Ir1 Lu6 Te2 (P-62m)
functional: MACE-MPA-0 (machine-learned potential)
remark: doubtful: the cell is unstable against strain in DFT
B0: 76 GPa

Al1 Ti4 V1 (Amm2)
functional: PET-MAD-S 1.6 (machine-learned potential)
B0: 112 GPa

Br3 Ca3 Sb1 (Pm-3m)
functional: DFT-PBEsol
B0: 33 GPa

CuAgHgSiS4 (Pc)
functional: PET-OMat-S (machine-learned potential)
B0: 62 GPa

C1 N1 Zr3 (Imm2)
functional: PET-OMat-S (machine-learned potential)
B0: 164 GPa

Cs2PbZn2S4 (C2/m)
functional: DFT-PBEsol
B0: 31 GPa

Hf1 Se8 Sn1 Ta2 (P2/m)
functional: rVV10
B0: 31 GPa

half-Heusler TiIrAs
functional: DFT-r2SCAN
B0: 186 GPa